Compound & Space group & Case & Theory & Remark & ΔE$_f$ [eV] \\
\hline
Y4Bi3 & I-43d & neutral Bi interstitial, 28-atom cell, Y-rich & GGA-PBEsol & - & 5.18 \\
LaCoC & P4$_2$/mmc, tetragonal & V$_{La}$[0] defect, 24-atom cell, from the pure elements & HSE & doubtful: it includes the strain energy of another functional's geometry & 5.77 \\
Ta$_2$WV$_3$C$_6$ & C2/m, monoclinic & v$_{Ta}$[0] defect, 24-atom cell, from the pure elements & r2SCAN+SOC & - & 4.03 \\
Ba$_3$LaAg$_4$ & P4/mmm, tetragonal & Ba$_{La}$[0] defect, 32-atom cell, from the pure elements & r2SCAN+rVV10 & - & 0.16 \\
Na$_2$LaBiTe$_4$ & P2/m, monoclinic & La$_{Na}$[0] defect (site 2 of 2), 32-atom cell, from the pure elements & GGA-PBEsol & doubtful & -0.56 \\
Ba4P2S & I41/amd & neutral Ba vacancy, 28-atom cell, from the pure elements & GGA-PBEsol & - & 4.37 \\
Ti5In3 & P63/mcm & neutral N interstitial, 32-atom cell, In-rich & HSE & doubtful: it includes the strain energy of another functional's geometry & -4.17 \\
Sc$_3$FeGa$_3$Sn$_2$ & P$\bar{6}$2m, hexagonal & Fe$_{Sn}$[0] defect, 27-atom cell, from the pure elements & PET-OMat-S (machine-learned potential) & - & 1.43 \\
Li$_2$BaAs$_2$ & I4/mmm, tetragonal & V$_{Li}$[0] defect, 45-atom cell, from the pure elements & SCAN+rVV10 & doubtful: it includes the strain energy of another functional's geometry & 1.59 \\
La$_4$Pt$_3$Zn & Pmm2, orthorhombic & V$_{Pt}$[0] defect (site 3 of 3), 32-atom cell, from the pure elements & SOGGA & doubtful: it includes the strain energy of another functional's geometry & 2.59 \\
TaNb3P4 & Cm & neutral Ta-on-Nb antisite (site 2 of 3), 24-atom cell, from the pure elements & PET-OMAD-S (machine-learned potential) & - & 0.13 \\
CsLiCdO$_2$ & C2/m, monoclinic & H$_{i}$[0] defect, 30-atom cell, from the pure elements & vdW-DF-cx & doubtful: it includes the strain energy of another functional's geometry & 0.86 \\
CaLaCo4P4 & P4/mmm & neutral B interstitial, 40-atom cell, from the pure elements & HSE & doubtful: it includes the strain energy of another functional's geometry & 0.88 \\
YScSe2 & R3m & neutral Y vacancy, 28-atom cell, from the pure elements & GGA-PBEsol & - & 1.78 \\
BaAg2GeS4 & I222 & neutral Ag-on-Ba antisite, 32-atom cell, from the pure elements & rev-vdW-DF2 & doubtful: it includes the strain energy of another functional's geometry & 5.52 \\
Rb$_2$Ba$_3$Cu$_2$Sb$_2$S$_{10}$ & C2/m, monoclinic & Sb$_{S}$[0] defect (next to 1 Cu and 1 S), 38-atom cell, from the pure elements & vdW-DF-cx & doubtful: it includes the strain energy of another functional's geometry & 2.01 \\
BaSi$_2$ & P4$_3$32, cubic & Si$_{i}$[0] defect, 24-atom cell, Si-rich & r²SCAN & - & 2.55 \\
Ca$_9$Bi$_3$N$_2$ & P$\bar{3}$m1, trigonal & V$_{Ca}$[0] defect (13-fold site), 28-atom cell, from the pure elements & SCAN+rVV10 & doubtful: it includes the strain energy of another functional's geometry & 0.72 \\
Ti$_5$Ru$_4$Cu & P4/m, tetragonal & N$_{i}$[0] defect, 30-atom cell, from the pure elements & GGA-PBEsol & - & -1.42 \\
Ga$_2$Al$_4$N$_3$As$_3$ & P3m1, trigonal & V$_{N}$[0] defect (next to 4 Al), 36-atom cell, from the pure elements & GGA-PBEsol & - & 3.14 \\
Ti$_2$Rh$_6$B & Fm$\bar{3}$m, cubic & O$_{i}$[0] defect, 36-atom cell, from the pure elements & HSE & doubtful: it includes the strain energy of another functional's geometry & 0.31 \\
CdIn$_2$GeN$_4$ & I$\bar{4}$2m, tetragonal & V$_{Cd}$[0] defect, 32-atom cell, from the pure elements & MACE-MPA-0 (machine-learned potential) & - & 2.99 \\
Pt$_{12}$AgZn$_3$ & P4/mmm, tetragonal & V$_{Pt}$[0] defect (site 5 of 5), 32-atom cell, from the pure elements & r2SCAN+SOC & doubtful: it includes the strain energy of another functional's geometry & 1.10 \\
InAl$_3$AsSb$_3$ & Amm2, orthorhombic & V$_{Al}$[0] defect (next to 1 As and 3 Sb), 32-atom cell, from the pure elements & GGA-PBEsol & - & 2.66 \\
In$_4$Se$_3$S & Pm, monoclinic & In$_{i}$[0] defect, 32-atom cell, from the pure elements & r2SCAN+D3(BJ) & doubtful & 1.88 \\
SnGe$_4$SSe$_4$ & Cm, monoclinic & V$_{Se}$[0] defect (site 4 of 4), 30-atom cell, from the pure elements & GGA-PBEsol & - & 2.05 \\
Ba$_3$Pd$_2$Ag$_7$ & C2/m, monoclinic & Ag$_{i}$[0] defect, 36-atom cell, from the pure elements & DFT-LDA & doubtful: it includes the strain energy of another functional's geometry & 1.67 \\
CaP$_2$N$_4$ & Cc, monoclinic & P$_{N}$[0] defect (site 3 of 4), 28-atom cell, from the pure elements & BEEF-vdW & doubtful: it includes the strain energy of another functional's geometry & 4.03 \\
Nb$_3$Mn$_8$Ir & P3m1, trigonal & V$_{Nb}$[0] defect (next to 1 Ir, 12 Mn and 3 Nb), 36-atom cell, from the pure elements & optB86b-vdW & doubtful: it includes the strain energy of another functional's geometry & 3.61 \\
SnHfNb$_2$S$_8$ & P2/m, monoclinic & Sn$_{S}$[0] defect (next to 1 Nb and 2 Sn), 24-atom cell, from the pure elements & PET-OMat-S (machine-learned potential) & doubtful: it includes the strain energy of another functional's geometry & 1.20 \\
MgCdZnO$_3$ & P$\bar{4}$m2, tetragonal & V$_{Zn}$[0] defect, 48-atom cell, from the pure elements & r²SCAN & - & 6.19 \\
BaSr$_4$Ca$_4$ & I4/mmm, tetragonal & N$_{i}$[0] defect, 27-atom cell, from the pure elements & MS-B86bl & doubtful: it includes the strain energy of another functional's geometry & -1.36 \\